First-principles data

We ran HSE06 hybrid DFT on Cs3K3H4F2 (C2) (remark: doubtful: the cell and its end members may not have kept one structure) and found that its K3H2F–Cs3H2F mixing energy (Immm endmembers as reference) is 21.60 meV per atom.